Computed values

formula; symmetry; theory; result
Al1 Cs3 O3; P21/c, #14; r2SCAN; "m*_DOS (electrons) 0.49 m0; conduction band effective density of states Nc at 300 K 8.7e+18 cm⁻³; E_CB2 − E_CB1 0.60 eV; effective mass (holes) 13 m0; hole DOS mass mdh 16 m0; valence-band effective DOS at 300 K 1.6e+21 cm⁻³"
Zn3NF3; Pm-3m; r2SCAN; "m*_DOS (electrons) 0.29 m0; conduction band effective density of states Nc at 300 K 3.9e+18 cm⁻³; E_CB2 − E_CB1 2.55 eV; effective mass (holes) 0.82 m0; hole DOS mass mdh 1.8 m0; valence-band effective DOS at 300 K 5.8e+19 cm⁻³"
Li4Y3SbSe8; R-3m; r2SCAN; "m*_DOS (electrons) 1.1 m0; conduction band effective density of states Nc at 300 K 3e+19 cm⁻³; E_CB2 − E_CB1 0.00 eV; effective mass (holes) 0.60 m0; hole DOS mass mdh 1.9 m0; valence-band effective DOS at 300 K 6.3e+19 cm⁻³"
Ca1 P1 Rb1 Se4; P21/m, #11; r2SCAN+rVV10; "m*_DOS (electrons) 0.70 m0; conduction band effective density of states Nc at 300 K 1.5e+19 cm⁻³; E_CB2 − E_CB1 0.29 eV; effective mass (holes) 1.3 m0; hole DOS mass mdh 2.8 m0; valence-band effective DOS at 300 K 1.2e+20 cm⁻³"
C13H20O2; Cc; r2SCAN+rVV10; "m*_DOS (electrons) 9.4 m0; conduction band effective density of states Nc at 300 K 7.3e+20 cm⁻³; E_CB2 − E_CB1 0.04 eV; effective mass (holes) 8.5 m0; hole DOS mass mdh 7.3 m0; valence-band effective DOS at 300 K 4.9e+20 cm⁻³"
Ce1 Cs2 S3; Cmcm, #63; r2SCAN+rVV10; "m*_DOS (electrons) 49 m0; conduction band effective density of states Nc at 300 K 8.6e+21 cm⁻³; E_CB2 − E_CB1 0.00 eV; effective mass (holes) 2.0 m0; hole DOS mass mdh 2.7 m0; valence-band effective DOS at 300 K 1.1e+20 cm⁻³"
K3 Li1 S8 Zr3; R-3m, #166; r2SCAN; "m*_DOS (electrons) 2.1 m0; conduction band effective density of states Nc at 300 K 7.8e+19 cm⁻³; E_CB2 − E_CB1 0.00 eV; effective mass (holes) 1.3 m0; hole DOS mass mdh 3.3 m0; valence-band effective DOS at 300 K 1.5e+20 cm⁻³"
C8H12S2; Cmce, #64; r2SCAN+rVV10; "m*_DOS (electrons) 1.3 m0; conduction band effective density of states Nc at 300 K 3.8e+19 cm⁻³; E_CB2 − E_CB1 0.23 eV; effective mass (holes) 1.4 m0; hole DOS mass mdh 1.4 m0; valence-band effective DOS at 300 K 4e+19 cm⁻³"
cobalt phosphosulfide; Pbca, #61; r2SCAN; "m*_DOS (electrons) 2.4 m0; conduction band effective density of states Nc at 300 K 9.2e+19 cm⁻³; E_CB2 − E_CB1 0.08 eV; effective mass (holes) 0.63 m0; hole DOS mass mdh 1.5 m0; valence-band effective DOS at 300 K 4.8e+19 cm⁻³"
Ag6 Cl1 F1 Se2; R3, #146; r2SCAN; "m*_DOS (electrons) 0.40 m0; conduction band effective density of states Nc at 300 K 6.2e+18 cm⁻³; E_CB2 − E_CB1 2.46 eV; effective mass (holes) 2.1 m0; hole DOS mass mdh 7.9 m0; valence-band effective DOS at 300 K 5.6e+20 cm⁻³"
Cl8 Co4 Cs1; P3, #143; r2SCAN+U+rVV10; "m*_DOS (electrons) 1.3 m0; conduction band effective density of states Nc at 300 K 3.7e+19 cm⁻³; gap to the next-higher conduction band in the same spin channel 0.29 eV; separation between Ec↑ and Ec↓ 0.34 eV; effective mass (holes) 5.7 m0; hole DOS mass mdh 9.6 m0"
lanthanum selenate; R-3c, #167; r2SCAN; "m*_DOS (electrons) 3.6 m0; conduction band effective density of states Nc at 300 K 1.7e+20 cm⁻³; E_CB2 − E_CB1 0.01 eV; effective mass (holes) 10 m0; hole DOS mass mdh 15 m0; valence-band effective DOS at 300 K 1.5e+21 cm⁻³"
Mo1 O8 Sb1 Tm2; Cmmm, #65; r2SCAN+U; "m*_DOS (electrons) 3.7 m0; conduction band effective density of states Nc at 300 K 1.8e+20 cm⁻³; gap to the next-higher conduction band in the same spin channel 0.11 eV; effective mass (holes) 2.3 m0; hole DOS mass mdh 2.2 m0; valence-band effective DOS at 300 K 8.5e+19 cm⁻³"
Ca2 O3 Rb2; P21/c, #14; r2SCAN; "m*_DOS (electrons) 0.41 m0; conduction band effective density of states Nc at 300 K 6.7e+18 cm⁻³; E_CB2 − E_CB1 1.78 eV; effective mass (holes) 8.0 m0; hole DOS mass mdh 15 m0; valence-band effective DOS at 300 K 1.5e+21 cm⁻³"
Cs1 Ge1 K1 S2 Se1; C2/m, #12; r2SCAN+rVV10; "m*_DOS (electrons) 1.2 m0; conduction band effective density of states Nc at 300 K 3.2e+19 cm⁻³; E_CB2 − E_CB1 0.69 eV; effective mass (holes) 2.3 m0; hole DOS mass mdh 2.6 m0; valence-band effective DOS at 300 K 1e+20 cm⁻³"
C6H5FN2O; P21/c, #14; r2SCAN+rVV10; "m*_DOS (electrons) 6.4 m0; conduction band effective density of states Nc at 300 K 4e+20 cm⁻³; E_CB2 − E_CB1 0.00 eV; effective mass (holes) 3.6 m0; hole DOS mass mdh 4.0 m0; valence-band effective DOS at 300 K 2e+20 cm⁻³"